Computed values

When RbO3Br (R3m) (+0.5% biaxial strain in the (0001) plane) is calculated with PBEsol, the lowest zone-center optical phonon frequency (negative if imaginary) is 74.13 cm^-1.